We ran DFT (LDA) on InGa2SbAs2 (P3m1) and found that its bulk modulus is 62 GPa.